Calculated properties

crystal; symmetry; theory; result
CaPdAu11; C2/m; DFT-r2SCAN; "Ca 3d partial density of states at the Fermi level per eV per Ca atom 0.19; Pd 4d partial density of states at the Fermi level per eV per Pd atom 0.30; Au 5d partial density of states at the Fermi level per eV per Au atom 0.083"
F₆Li₂Rb₃; Fmmm; DFT-r2SCAN; F 2p partial density of states at the Fermi level per eV per F atom 0.66